At the PBE level, Ga4Sb3As (space group P-43m) shows a volume of 28.4 Å³ per atom.